{"formula": "C_i near the Al2O3/4H-SiC(0001) interface", "case": "4.4 Å into the 4H-SiC from interface 1, the Si face, (0001), of 4H-SiC against Al2O3, bonded to 1 C + 2 Si at charge +2, bonded to 1 C + 3 Si at charge -2", "xc": "r2SCAN meta-GGA", "remark": "one site in one model; shallow levels aren't counted", "q(E_F = E_VBM), 4H-SiC [e]": 2, "equilibrium charge state at E_F = E_C in 4H-SiC [e]": -2}
{"formula": "InP(110) + 4.1 Br/nm² (adsorbed on the bare surface)", "case": "reaction HBr(g) → Br(surface) + 1/2 H2(g), 1.47 nm² supercell", "xc": "rev-vdW-DF2//r2SCAN+rVV10", "remark": "r2SCAN+rVV10 missed its lab check on metals; a rebuilt layer, which a real surface needn't reach", "average ΔE of reaction over the coverage range from zero to the present coverage [eV]": -1.19}
{"formula": "amorphous indium gallium zinc oxide with an atomic ratio of In:Ga:Zn = 5:1:3", "case": "O atom (bonded to 1 In, 1 Ga and 1 Zn at 1.84 to 2.33 Å), quenched structure 5, no defects", "xc": "LAK on r2SCAN geometries", "remark": "such values missed their lab check; a learned potential made the glass", "NQCC C_Q for ¹⁷O [MHz]": 3.60}
{"formula": "the gas-phase protolysis RuCl4 + (CH3)3CNH2 → Ru((CH3)3CNH)Cl3 + HCl", "xc": "transition-state theory with Eckart tunneling on ωB97M-V//ωB97X-D3(BJ)", "remark": "this method missed its lab check on rates; a ground state's spin is unsure", "high-pressure-limit log₁₀(reaction efficiency per collision) at 100 °C": -9.4, "high-pressure-limit log₁₀(reaction efficiency per collision) at 200 °C": -8.6, "high-pressure-limit log₁₀(reaction efficiency per collision) at 300 °C": -8.1, "high-pressure-limit log₁₀(reaction efficiency per collision) at 400 °C": -7.7}
{"formula": "adsorbed 1,3-cyclohexadiene on Ru(0001) at a CH2CHCH2 precoverage of 2.9 nm⁻²", "case": "1.02 nm² cell, chd: 1,3-cyclohexadiene", "xc": "RPBE//rev-vdW-DF2", "remark": "the same calculation in rev-vdW-DF2 missed its lab check on clean surfaces", "surface binding energy of the adsorbate, E_b (negative if bound) [eV]": 0.71, "change in E_ads with respect to the pristine surface (positive = less strongly bound) [eV]": 1.43}
{"formula": "diamond(111) slab whose top C atoms each bear a single H", "case": "Cl atom (in ClMoO2; bonded to Mo) of the adsorbed product of the step C-H* + MoO2Cl2 → C-MoO2Cl* + HCl, surface coverage 1.14 nm⁻²", "xc": "r2SCAN ΔSCF on r2SCAN+rVV10 geometries", "remark": "its lab check passed, but had no case like this; the product may have lower forms; less sure, as electrons probably drifted into a level that the hole pulls down", "Cl 2p3/2 binding energy (referenced to the vacuum level of the adsorbate-free surface, calibrated to one measured line) [eV]": 203.43}
{"formula": "uncovered rutile TiO2(110) surface", "case": "recoil ejection of Ti from the surface, individual trajectory of titanium recoiling perpendicularly outward from 1.44 Å below the slab's highest atom, initial kinetic energy 27.24 eV, 5 Ti–O bonds to the surface, 0 K, 1.15 nm² cell", "xc": "r2SCAN molecular dynamics", "local magnetic moment in the atomic spheres of the Ti at 47.13 fs [μ_B]": 2.12, "local magnetic moment in the atomic spheres of the Ti at 57.1 fs [μ_B]": 2.26, "local magnetic moment in the atomic spheres of the Ti at 70.62 fs [μ_B]": 2.30, "local magnetic moment in the atomic spheres of the Ti at 85.46 fs [μ_B]": 2.31}
{"formula": "gaseous SiH3I", "case": "name: iodosilane", "xc": "binary-encounter-Bethe (BEB) theory on G0W0 levels//ωB97X-D3(BJ)", "remark": "this method missed its lab check", "maximum total ionisation cross section by electron impact [Å²]": 10.2}
{"formula": "orthorhombic ZrSi2", "sg": "Cmcm, orthorhombic", "case": "vanadium-for-silicon substitution, most favorable crystallographically distinct site", "xc": "r2SCAN meta-GGA", "q_Bader(V) [e]": 0.51, "local magnetic moment on V [μ_B]": 0.66, "relaxation volume [Å3]": 2.6, "closest V-Si contact [angstrom]": 2.62, "closest V-Zr contact [angstrom]": 2.73}
{"formula": "baddeleyite (ZrO2)", "case": "complex formed by an yttrium-for-zirconium substitution and a hafnium-for-zirconium substitution (YZr–HfZr), charge -1, atom: Hf with 7 O at 2.06 to 2.23 Å, part of the defect", "xc": "PBEsol ΔSCF on r2SCAN geometries", "remark": "such values missed their lab check, which had only other elements; the frozen core may make Hf's shifts 10 to 20% too large", "Hf 4f core-level binding energy shift relative to substitutional Hf on the Zr site in charge state 0 [eV]": -0.17}
{"formula": "SiHF2* → SiF2* + H* on Pt(111)", "xc": "harmonic transition-state theory on rev-vdW-DF2", "remark": "this method missed its lab check on barriers; the saddle is mainly another motion than the bond's breaking", "log10 of the forward rate coefficient in s⁻¹ at 200 °C": 11.8, "log10 of the forward rate coefficient in s⁻¹ at 300 °C": 11.9, "log10 of the forward rate coefficient in s⁻¹ at 400 °C": 11.9, "lg(k_rev/s⁻¹) at 300 °C, site-normalised, unit coverages": 2.4}
{"formula": "the reaction IrF6* → IrF5* + F* on Al/Ir-terminated IrAl(110) precovered with 7.8 H per nm²", "case": "1.02 nm² cell", "xc": "harmonic transition-state theory on RPBE//rev-vdW-DF2", "remark": "the layer rearranges into a higher form than its reference, and a lower one may exist; may be too fast, as any rise to the separated fragments isn't counted", "log10 of the reactive sticking probability at 300 °C, assuming no blocking by the layer": 0.0}
{"formula": "Ge", "case": "interstitial chromium atom (Cr_i), at the measured lattice, charge +1, spin 5/2, about Td symmetry, nucleus: Ge with 4 Ge at 2.45 Å, 6.19 Å from the atom with the most spin, mean of 12 alike", "xc": "r2SCAN on HSE06 geometries", "remark": "the isotropic part lacks core polarization", "isotropic ⁷³Ge hyperfine constant [MHz]": -0.63, "b(⁷³Ge) (hyperfine tensor with A∥ = a + 2b) [MHz]": -0.03}
{"formula": "amorphous indium gallium zinc oxide with an atomic ratio of In:Ga:Zn = 1:1:4", "case": "metal with a share of the trapped electrons at interstitial H (charge -1; with two electrons trapped on metals)", "xc": "r2SCAN ΔSCF", "remark": "not checked against measurements; a learned potential made the glass; most sites may ionize in a larger cell; some sites aren't minima in HSE06; some sites include a lasting rearrangement of the glass; most sites are probably less stable than at charge +1", "site-to-site variation (1σ) in the Ga 2p core-level shift across the 5 sites where the atom in question is Ga [eV]": 0.43}
{"formula": "antiferrodistortive SrTiO3", "case": "molybdenum-for-titanium substitution (MoTi), net magnetization 1 μB (q = +1), 2 μB (q = 0)", "xc": "HISS + one-dimensional multiphonon theory with HSE06 coupling", "remark": "depends on the cell's size; may include a distortion of the host itself; from an extrapolated curve; other routes probably dominate; such values missed their lab check badly, and real capture can be far faster", "hole capture cross section by direct multiphonon emission at 300 K for the defect in charge state 0 [cm²]": 6e-23}
{"formula": "V2N", "sg": "P-31m", "case": "Mn migration by the vacancy mechanism, on V's site, paired with a vacancy of V", "xc": "PBEsol on r2SCAN geometries", "μ(Mn) at the transition state [μ_B]": 0}
{"formula": "Ga dangling bond with three N back-bonds and added OH near the Si3N4 interface on the polar faces of Al0.25Ga0.75N", "case": "in the Al0.25Ga0.75N layer, 0.6 Å from its metal-polar (0001) boundary with Si3N4 (interface 1)", "xc": "r2SCAN meta-GGA", "remark": "one site in one model; shallow levels aren't counted; a lower structure may be missing; the passivant also bonds to other atoms; the carrier is trapped on other atoms nearby; its depth differs with its charge", "thermodynamically stable charge state for E_F at the Al0.25Ga0.75N valence band maximum [e]": 1, "stable charge state at the CBM of Al0.25Ga0.75N [e]": 0.00}
{"formula": "Si(NH2)2(OH)-NHSiH3 + H3O⁺ acid hydrolysis reaction in water (Si–N cleavage, silicon nitride cluster model)", "case": "1 extra explicit H2O, etchant concentration 1 mol/L, stepwise via adduct", "xc": "DLPNO-CCSD(T)/CBS//B3LYP-D4 plus ωB97M-V/SMD solvation", "remark": "this method missed its lab check; with so few waters the separated reactants lie too high, so the etchant seems too reactive", "G(reactant complex) − G(separated reactants) at 25 °C [kJ mol⁻¹]": -43.8, "ΔG of TS1 for Si-O bond formation at 25 °C with respect to the separate reactants [kJ mol⁻¹]": -26.8, "G(first intermediate, adduct) − G(separated reactants) at 25 °C [kJ mol⁻¹]": -36.6, "Gibbs free energy change from the isolated reactants to the second transition state (involving 2 H transfers) at 25 °C [kJ mol⁻¹]": 1.5, "G(INT2, adduct) − G(separated reactants) at 25 °C [kJ mol⁻¹]": -101.5, "free energy at 25 °C of the third activated complex (2 hydrogen transfers) with the separated reactants taken as zero [kJ mol⁻¹]": 2.2}
{"formula": "an O vacancy with added N near the interface of amorphous SiO2 on β-Ga2O3(-201)", "case": "1.0 Å into the β-Ga2O3 from interface 1", "xc": "HSE06 hybrid DFT", "remark": "one site in one model", "spin-only total magnetic moment of the supercell, charge state -1 [μ_B]": 0.00, "d(N–Ga), shortest bond of the N atom, q = -1 [angstrom]": 1.784, "intrinsic atomic orbital (IAO) partial charge of N in charge state -1 [e]": -0.97}
{"formula": "amorphous ternary oxide containing indium and zinc in a mole ratio of 1 to 5", "case": "O atom (bonded to 4 Zn; 3.17 Å from the defect) at an O vacancy (charge 0; the missing O was bonded to 1 In and 3 Zn; nearest metals Zn at 1.7 Å, Zn at 1.9 Å, Zn at 2.0 Å, In at 2.6 Å and Zn at 3.1 Å)", "xc": "r2SCAN meta-GGA", "remark": "such values missed their lab check; a learned potential made the glass; it may ionize in a larger cell; the sign means little, as η is near 1", "NQCC C_Q for ¹⁷O [MHz]": -1.84, "EFG asymmetry parameter η": 0.91}
{"formula": "AlH3(N(CH3)3) adsorbed on Al/Rh-terminated RhAl(110) precovered with 5.9 Cl per nm²", "case": "1.01 nm² cell", "xc": "rev-vdW-DF2", "remark": "this method missed its lab check on clean surfaces; the layer rearranges into a higher form than its reference, and a lower one may exist", "surface binding energy of the adsorbate, E_b (negative if bound) [eV]": -2.84}
{"formula": "O at an interstitial site near the interface between the MoS2 monolayer and its amorphous HfO2 overlayer", "case": "3.7 Å into the amorphous HfO2 from interface 2, bonded to 1 Hf + 1 O at charge +1, bonded to 3 Hf at charge -2, Fermi level at the VBM of monolayer MoS2, against O2 molecules", "xc": "HSE06+D3(BJ)", "remark": "one site in one model; its depth differs with its charge; not checked against measurements", "ΔE_f, charge state +1 [eV]": 0.91, "ΔE_f, charge state -2 [eV]": 3.29}
{"formula": "interstitial oxygen near the interface between amorphous SiO2 and the underlying amorphous InGaZnO4", "case": "1.2 Å into the amorphous InGaZnO4 from interface 1, bonded to 1 In + 1 O at charge +2, bonded to 2 Ga + 1 In at charge -2", "xc": "HSE06 hybrid DFT", "remark": "one site in one model; includes a wider rearrangement of the stack; not converged with the cell's size; this method missed its lab check; includes rebonding", "vertical charge transition level above the VBM of amorphous InGaZnO4 (charge +2 → +1) [eV]": 3.15, "E_rel (q: +2 → +1, after the vertical transition) [eV]": 2.04, "configuration-coordinate difference ΔQ between the +2 and +1 charge states [amu^½ Å]": 20.0}
{"formula": "cubic Cu", "sg": "Fm-3m, cubic", "case": "Ni_Cu-N_i pair, 108-atom host supercell", "xc": "PBEsol on rescaled r2SCAN geometries", "remark": "not checked against measurements", "binding energy E_b in the most energetically favorable arrangement identified (positive values indicate attraction) [eV]": 0.355}